Simulation summary

Compound	Symmetry	Theory	Result
Er2Mo4Mn3B6	R-3m	r2SCAN	shear modulus G 123 GPa; Young's modulus (Y) 290 GPa
orthorhombic NaO6ScV2	Pmc21, no. 26	r2SCAN	formation energy from the elements -2.86 eV per atom